| formula | symmetry | case | theory | remark | result |
|---|---|---|---|---|---|
| bare Mo(110) | - | C atom (bonded to H and 2 C, and to 2 Mo of the surface; one of 2 alike) of intact adsorbed (benzene)(1,3-cyclohexadiene)ruthenium, coverage 0.89 per nm² | RPBE ΔSCF on r²SCAN+rVV10 geometries | its lab check passed, but had no case like this; partly dissociated, with a bond stretched by over 18% | BE(C 1s) relative to the Fermi edge with single-line experimental calibration 284.35 eV |
| polar Pca2₁ ZrO2 with cation-site fractions of 3.12% Sr and 6.25% Nb | - | stress-free, single Zr29Nb2SrO64 special quasirandom structure, collective polarization reversal through the Pbcm intermediate with oxygen crossing the cation planes | DFT (r2SCAN) | the same calculation in r2SCAN+rVV10 missed its lab check; real films switch at far lower fields | Ec,int from the path's maximum slope, forward direction 14.6 MV/cm; backward intrinsic coercive field (maximum-slope estimate from the switching path) 15.3 MV/cm |
| Al(CH3)3* dissociation to Al(CH3)2* + CH3* on CH3-precovered Rh(211) (7.5 CH3 nm⁻²) | - | lateral cell area: 1.07 nm² | harmonic transition-state theory on RPBE//rev-vdW-DF2 | an adsorbed state may be short-lived; it may split as it lands; the layer rearranges into a higher form than its reference, and a lower one may exist; may be too fast, as any rise to the separated fragments isn't counted; the reactant is unbound in this method, so this means little | log10(k1/s⁻¹), forward step, T = 200 °C -18.9; log10(k1/s⁻¹), forward step, T = 300 °C -13.9; log10(k1/s⁻¹), forward step, T = 400 °C -10.5 |
| wurtzite GaN | P63mc, #186 | vacancy on the Ga sublattice neighboring a Sc atom occupying a Ga lattice site, ground-state structure at each charge state q | DD-r²SCAN | the spin is unsure; not checked against measurements | (-/0) defect level above the top of the valence band 1.60 eV; pressure dependence of the (0/-1) level above EV, d(ET − EV)/dP -5 meV/GPa; pressure coefficient of the energy separation from the (0/-1) level up to the CBM 43 meV/GPa |
| amorphous In-Ga-Zn oxide (In:Ga:Zn = 1:3:6) | - | O vacancy holding one H (charge 0; as H on metal; the missing O was bonded to 4 Zn; nearest metals Zn at 1.8 Å, Zn at 2.2 Å, Zn at 2.8 Å, Zn at 2.9 Å and In at 3.4 Å) | LAK on r²SCAN geometries | not checked against measurements; a learned potential made the glass; it may ionize in a larger cell; this form is never the stable one in HSE06 | root-mean-square width of the entire electron spin resonance spectrum arising from indium, gallium and hydrogen hyperfine interactions 697.8 mT; residual In, Ga and H hyperfine-induced ESR width without the dominant nucleus (SD of the full spectrum about its centre) 6.7 mT; participation ratio P of the spin distribution (~150-atom cell, whole cell = 1) 0.034 |
| the reaction N2H4* → 2 NH2* on Ru(10-15) precovered with 1.2 chd per nm² | - | 1.69 nm² cell, chd: 1,3-cyclohexadiene | optB88-vdW//rev-vdW-DF2 | the same calculation in rev-vdW-DF2 missed its lab check on clean surfaces' barriers | forward activation barrier from the adsorbed reactant 0.17 eV; ETS − E(separately adsorbed products) 2.70 eV |
| adsorbate-free NiAl(110) | - | ordered monolayer of the phosphonic acid C6H7O3P (R-PO(OH)2 → RPO3* + H2, R = phenyl), 2-molecule cell, 4.33 molecules/nm² | optB88-vdW on rev-vdW-DF2 geometries | this kind of calculation missed its lab check; such changes were mostly too negative; noisy by about 0.05 eV | change in work function after coating (Δφ) -2.12 eV |
| 2H-MoSe2 | P63/mmc | Pt on Mo's site | r²SCAN+rVV10 | - | nearest-neighbor Pt-Se distance (charge state +1) 2.42 Å; off-centre displacement of the Pt atom at charge +1 0.57 Å; nearest-neighbor Pt-Se distance (charge state -2) 2.43 Å; off-centre displacement of the Pt atom at charge -2 0.70 Å |
| otherwise H-covered Si(110) | - | band of the Si-H stretch of SiH bonded to three Si (3 modes per cell) beside the reacting site before the step SiHCl3(g) → SiCl3* + H* (at two bonded surface atoms (bare Si and bare Si)), 1.3 nm² cell | r²SCAN+rVV10 | - | lowest harmonic frequency in the band 2132 cm⁻¹; ω_harm (highest mode of the band) 2142 cm⁻¹ |
| 4H-SiC | - | Mg atom occupying a Si lattice site neighboring C on the Si site, hk configuration on Si sites, total magnetic moment 3 μ_B for q = +1 and 2 μ_B for q = 0 | DD-r²SCAN + one-dimensional multiphonon theory with HSE06 coupling | the spin is unsure; the carrier changes its orbital on the way; such values missed their lab check badly, and real capture can be far faster | direct nonradiative multiphonon hole capture cross section at room temperature, initial charge state 0 2.5e-15 cm² |
| ZrB2 | P6/mmm, #191 | vacancy-mediated Hf diffusion, Zr-site substitutional–vacancy pair, vacancy also on the Zr site | RPBE on r²SCAN geometries | not checked against measurements; activation energies built on it missed their lab check | Em in the (001) plane 6.01 eV; Em (3D), upper bound 7.96 eV; highest saddle-point energy for solute jumps, relative to the most stable solute–vacancy pair 6.01 eV |
| H-elimination step cyclo[C(CH3)(NCH3)N(CH3)SiH]* → cyclo[C(CH3)(NCH3)N(CH3)Si]* + H* on an Co(0001) slab | - | - | harmonic transition-state theory on optB88-vdW//rev-vdW-DF2 | the same calculation in rev-vdW-DF2 missed its lab check on barriers; no saddle was found on the path | log10(k1/s⁻¹), forward step, T = 200 °C 13.0; log10(k1/s⁻¹), forward step, T = 300 °C 13.1; log10(k1/s⁻¹), forward step, T = 400 °C 13.1; log₁₀(k_−1/s⁻¹), reverse step, per site with θ = 1 for each reacting adsorbate, T = 300 °C 9.9 |
| Cu | Fm-3m | Bi migration by the vacancy mechanism, on Cu's site, paired with a vacancy of Cu | DFT (r2SCAN) | - | q_Bader(Bi) at the transition state 0.19 e; m_Bi at the TS 0 Bohr magnetons; transition-state relaxation volume 13.3 Å3; d_min(Bi-Cu) at the TS 2.60 Å |
| C | Fd-3m, #227 | substitutional W atom, total magnetic moment 0 μB for q = +2 and 1 μB for q = +1 | DD-r²SCAN | such values missed their lab check | free-to-bound emission linewidth at 0 K (electron capture in charge state +2) 0.17 eV |
| amorphous oxide of Ga and Zn in the atomic ratio 1:2 | - | Zn atom (bonded to 4 O at 1.89 to 2.13 Å), sample 5, generated by quenching, no defect introduced | LAK on r²SCAN geometries | such values missed their lab check; a learned potential made the glass | C_Q(⁶⁷Zn) -24.6 MHz |
| MFM capacitor at V = 0 (film: Pca21 Hf0.5Zr0.5O2 (001), both electrodes: Mo (110)) | - | 8 cation planes, ordered alloy, bcc Mo strained to fit the film, single-domain abrupt model, P vs cubic fluorite, top-interface electrode layer of Ta instead of Mo, P↑ toward the top | r²SCAN+rVV10 | not checked against measurements | zero-field OOP polarization of the mid-film geometry (ref. cubic fluorite) 51.4 μC/cm2; electric displacement field (D) at the film midplane 50.5 μC/cm2; mid-film ε⊥ (vs. bulk clamped to the film's in-plane lattice) 0.0 %; average out-of-plane polar cation–anion displacement in the bulk 0.29 Å |
| β-Si3N4(0001) with 6.0 OH and 6.0 NH per nm² | - | gain peak (mostly the antisymmetric deformation of CH3 bonded to N; the highest in wavenumber of 3 such) in the infrared difference spectrum (after less before, reacting groups only, field normal to the surface, 20 cm-1 line width) of the step O-H* + Hf(NMe2)4 → O-Hf(NMe2)3* + HNMe2, 1.5 nm² cell | r²SCAN+rVV10 | not checked against measurements; the product may have lower forms | IR intensity gain per cell, expressed as a single line of equal peak height 8.8 km/mol |
| monoclinic HfO2 | P21/c, #14 | Li interstitial neighboring a Ti atom occupying a Hf lattice site, charge 0, spin 1/2, about C1 symmetry, nucleus: Ti with 7 O at 2.02 to 2.41 Å and 1 Li at 2.31 Å, part of the defect and with the most spin | hybrid DFT (HSE06) | - | atomic spin population (Voronoi partitioning) 0.877 electrons; spin-up minus spin-down s occupation in the atom's PAW sphere 0.006 electrons; PAW-sphere p spin population of the atom 0.008 electrons; d-projected spin magnetization within the atom's PAW sphere 0.860 electrons |
| tetragonal SrTiO3(001) (SrO termination), clean at the outset, after O→Cl exchange of 5.0 O per nm² with 2 Cl per O removed | - | reaction O(surface) + Cl2(g) → 2 Cl(surface) + 1/2 O2(g), A = 1.21 nm² per surface cell | RPBE//r²SCAN+rVV10 | not checked against measurements; a rebuilt layer, which a real surface needn't reach | ΔEr averaged over coverage from 0 to this value -1.63 eV |
| amorphous InGaZnO4 cooled from the melt at 270 K/ps | - | H atom (neighbours Zn at 1.66 Å (which has 3 O), Zn at 1.66 Å (3 O); nearest O at 2.66 and 2.76 Å) at an O vacancy with one H 3.5 Å away (charge -1; as H on metal; the missing O was bonded to 1 In and 3 Zn; the metals nearest to the vacant site are In at 1.6 Å, In at 1.8 Å, Zn at 2.0 Å, Zn at 3.6 Å and In at 3.9 Å) | DFT (r2SCAN) | such values missed their lab check, which had only other elements; a learned potential made the glass; metals trap two of the electrons, and in HSE06 such forms are almost never as stable as charge +1; includes a lasting rearrangement of the glass | C_Q (e²qQ/h) of ²H 0.065 MHz; electric-field-gradient (EFG) asymmetry η 0.47 |
| water-induced splitting of the Si–N linkage of Si(NH2)2(OH)-NHSiH3 (a molecular model of silicon nitride) in aqueous media | - | model with 4 extra explicit waters, reacting associatively in pure water | B3LYP-D4/C-PCM | this method missed its lab check; ωB97M-V's Si-N barriers are far below those from measured etch rates | free-energy increase ΔG at 25 °C between the two states identified by ωB97M-V as setting the barrier 61.8 kJ mol⁻¹ |
| reaction Mo(Cp)* + H* → Mo* + CpH* on Mo/N-terminated β-Mo2N(001) | - | - | rev-vdW-DF2 | this method missed its lab check; a lower minimum lies just before the saddle; only an estimate, as no saddle converged | barrier height from the separately adsorbed reactants 1.71 eV |
| amorphous In-Ga-Zn oxide (In:Ga:Zn = 2:1:1) | - | In atom (neighbours O at 2.07, 2.09, 2.15, 2.17 and 2.24 Å; nearest metal Ga at 3.14 Å; 3.64 Å from the defect) at an O vacancy (charge +2; the missing O was bonded to 2 Ga and 1 Zn; nearest metals Ga at 1.8 Å, Zn at 1.9 Å, Ga at 2.7 Å, Ga at 2.7 Å and Ga at 3.4 Å) | HSE06 on r²SCAN geometries | such values missed their lab check, which had only other elements; a learned potential made the glass | indium-115 quadrupolar coupling C_Q -172 MHz; electric-field-gradient (EFG) asymmetry η 0.62 |
| amorphous oxide of Ga and Zn in the atomic ratio 1:5 | - | O atom (bonded to 4 Zn; 3.23 Å from the defect) at an O vacancy with one H 2.3 Å away (charge -1; as H on metal; the missing O was bonded to 1 Ga and 3 Zn; the metals nearest to the vacant site are Zn at 1.3 Å, Ga at 1.5 Å, Zn at 2.0 Å, Zn at 2.4 Å and Zn at 3.5 Å) | HSE06 on r²SCAN geometries | such values missed their lab check; a learned potential made the glass; metals trap two of the electrons, and in HSE06 such forms are almost never as stable as charge +1; the sign means little, as η is near 1 | C_Q (e²qQ/h) of ¹⁷O -1.78 MHz |
| HfZrO4 | Pc, #7 | Ag atom occupying a Hf lattice site, polar orthorhombic phase, Hf and Zr in alternate (001) planes, charge 0, spin 1/2, about C1 symmetry, nucleus: O with 2 Hf at 2.10 to 2.14 Å, 1 Zr at 2.19 Å and 1 O at 2.20 Å, 2.2 Å from the atom with the most spin | r²SCAN on HSE06 geometries | - | ¹⁷O NQCC -4.34 MHz; atomic spin population (Voronoi partitioning) 0.335 electrons |
| amorphous Ga-Zn oxide (Ga:Zn = 2:1) | - | O atom (bonded to 2 Ga and 1 Zn; 3.53 Å from the defect) at interstitial H (charge -1; as a hydroxyl; nearest metals Zn at 2.3 Å, Ga at 2.4 Å, Zn at 2.9 Å, Ga at 2.9 Å and Ga at 3.1 Å) | LAK on r²SCAN geometries | such values missed their lab check; a learned potential made the glass; metals trap two of the electrons; includes a lasting rearrangement of the glass | C_Q (e²qQ/h) of ¹⁷O 5.36 MHz |
| gas-phase ligand-exchange reaction Al(C2H5)2F + Zn(C2H5)2 → Al(C2H5)3 + Zn(C2H5)F | - | - | collision-limit rate theory on PBE0-D3(BJ)//ωB97X-D3(BJ) | not checked against measurements; no saddle was found, and the real rate may be far lower | log10 of an upper limit on the rate constant (cm³ molecule⁻¹ s⁻¹) at 100 °C in the high-pressure limit -22.0; log10 of an upper limit on the rate constant (cm³ molecule⁻¹ s⁻¹) at 200 °C in the high-pressure limit -19.4; log10 of an upper limit on the rate constant (cm³ molecule⁻¹ s⁻¹) at 300 °C in the high-pressure limit -17.8; log10 of an upper limit on the rate constant (cm³ molecule⁻¹ s⁻¹) at 400 °C in the high-pressure limit -16.6 |
| S_N-doped cubic BN (F-43m) at 3.12% N-site occupancy (2.7×10^21 cm^-3) | - | periodic neutral impurities, r2SCAN lattice of the undoped host, spin-orbit coupling neglected | DFT (r2SCAN) | not checked against measurements | average energy above the valence band maximum of the S d level in the conduction band 7.05 eV; onset of the S d band within the conduction band, measured from the valence band top 6.84 eV; upper edge of the S d level in the conduction band relative to the VBM 7.21 eV; proportion of states occupied in the conduction-band S d level 0.0 %; degree of localisation on S of the S d level in the conduction band 28 % |
| amorphous oxide of In and Ga in the atomic ratio 2:1 | - | In atom (bonded to 5 O; 3.38 Å from the defect) at interstitial H (charge +1; as a hydroxyl; nearest metals Ga at 2.5 Å, In at 2.7 Å, In at 2.8 Å, Ga at 3.1 Å and In at 3.1 Å) | LAK on r²SCAN geometries | such values missed their lab check, which had only other elements; a learned potential made the glass; includes a lasting rearrangement of the glass | indium-115 quadrupolar coupling C_Q 78 MHz |
| O interstitial close to the Ge(001)/GeO2 interface | - | 5.2 Å into the amorphous GeO2 from interface 1, bonded to 1 Ge + 1 O at charge 0, bonded to 2 Ge at charge -2, Fermi level at the VBM of Ge, against O2 molecules | DFT (r2SCAN) | one site in one model; not checked against measurements | formation energy (q = 0) 0.87 eV |
| reaction [Ti(H2O)6]³⁺ + C6H4O2²⁻ ⇌ [Ti(C6H4O2)(H2O)4]⁺ + 2 H2O in aqueous solution | - | ligand, in any protonation state: catecholate | PBE0-D3(BJ)/SMD//B3LYP-D4 with 12 explicit outer waters | the same calculation in ωB97M-V/SMD missed its lab check; the method's mean absolute error on like measurements is 3.3 log units | log10 of the complex formation constant at 25 °C 21.7 |
| glassy In2O3 | - | reaction In-O + HCl → In-Cl + H-O of one molecule with one In-O bond, one representative 2.27 Å bond, the attacked indium having 5 O neighbours and the leaving O having 4 In neighbours at 89°, 92° and 115° from the bond, before exposure to the molecule | r²SCAN+rVV10 | a learned potential made the glass | Bader charge on In at the site of attack 1.91 e; atoms-in-molecules (AIM) net charge of the leaving oxygen -1.26 e |